Within r2SCAN with independent particles and HSE06's gap, Al3ScN4 (Pmn2_1) is found to have a Abbe number of 32.4, a spread of the onset of absorption between polarisations of 0.31 eV, an electronic permittivity by independent particles of 4.51, a limiting solar efficiency of a film 500 nm thick of 0.0 % and an absorption coefficient at 589 nm of 0.00 per μm.

rutile TiO2 (P42/mnm) was studied in r2SCAN with independent particles and HSE06's gap, where its Abbe number equals 16.3, its spread of the onset of absorption between polarisations equals 0.08 eV, its electronic permittivity by independent particles equals 5.96, its limiting solar efficiency of a film 500 nm thick equals 0.3 % and its absorption coefficient at 589 nm equals 0.00 per μm. Experiment gives it an electronic permittivity of 7.37 (rutile, weighted mean over directions).

Within r2SCAN+rVV10 with independent particles and HSE06's gap, GaIn3O6 (R3) is found to have a Abbe number of 24.6, a spread of the onset of absorption between polarisations of 0.12 eV, an electronic permittivity by independent particles of 4.01, a limiting solar efficiency of a film 500 nm thick of 1.7 % and an absorption coefficient at 589 nm of 0.00 per μm.

Mg2TeSe (P-4m2) was studied in r2SCAN+rVV10 with independent particles and HSE06's gap, where its Abbe number equals 14.2, its spread of the onset of absorption between polarisations equals 0.11 eV, its electronic permittivity by independent particles equals 4.80, its limiting solar efficiency of a film 500 nm thick equals 4.5 % and its absorption coefficient at 589 nm equals 0.00 per μm.

Within r2SCAN+rVV10 with independent particles and HSE06's gap, RhAgK2Cl6 (P-3m1) is found to have a Abbe number of 18.8, a spread of the onset of absorption between polarisations of 0.27 eV, an electronic permittivity by independent particles of 3.39, a limiting solar efficiency of a film 500 nm thick of 3.3 % and an absorption coefficient at 589 nm of 0.00 per μm.

Mg4Te3Se (P-4m2) was studied in r2SCAN with independent particles and G0W0's gap, where its Abbe number equals 19.7, its spread of the onset of absorption between polarisations equals 0.10 eV, its electronic permittivity by independent particles equals 4.49, its limiting solar efficiency of a film 30 nm thick equals 0.0 % and its absorption coefficient at 589 nm equals 0.00 per μm.

Within r2SCAN with independent particles and HSE06's gap, cubic potassium tantalum oxide is found to have a Abbe number of 22.0, a spread of the onset of absorption between polarisations of 0.00 eV, an electronic permittivity by independent particles of 4.45, a limiting solar efficiency of a film 500 nm thick of 0.0 % and an absorption coefficient at 589 nm of 0.00 per μm. In the lab, it shows an electronic permittivity of 4.592.

Cd2SiO4 (R-3) was studied in r2SCAN with independent particles and HSE06's gap, where its Abbe number equals 31.3, its spread of the onset of absorption between polarisations equals 0.18 eV, its electronic permittivity by independent particles equals 2.93, its limiting solar efficiency of a film 500 nm thick equals 0.2 % and its absorption coefficient at 589 nm equals 0.00 per μm.

Mo2Rb3Br9 (P6_3/mmc) was studied in r2SCAN+U+rVV10 with independent particles and r2SCAN+U+rVV10's gap, where its Abbe number equals 15.4 and its electronic permittivity by independent particles equals 3.85.

KScW2O8 (potassium scandium double tungstate) (C2/m) was studied in r2SCAN with independent particles and HSE06's gap, where its Abbe number equals 27.9, its spread of the onset of absorption between polarisations equals 0.15 eV, its electronic permittivity by independent particles equals 4.49, its limiting solar efficiency of a film 500 nm thick equals 0.0 % and its absorption coefficient at 589 nm equals 0.00 per μm.

rhombohedral LaGaO3 (R-3c) was studied in r2SCAN with independent particles and HSE06's gap, where its Abbe number equals 42.6, its spread of the onset of absorption between polarisations equals 0.18 eV, its electronic permittivity by independent particles equals 4.27, its limiting solar efficiency of a film 500 nm thick equals 0.0 % and its absorption coefficient at 589 nm equals 0.00 per μm.

Within r2SCAN with independent particles and HSE06's gap, defect chalcopyrite zinc gallium sulfide is found to have a Abbe number of 19.4, a spread of the onset of absorption between polarisations of 0.03 eV, an electronic permittivity by independent particles of 5.56, a limiting solar efficiency of a film 500 nm thick of 0.5 % and an absorption coefficient at 589 nm of 0.00 per μm.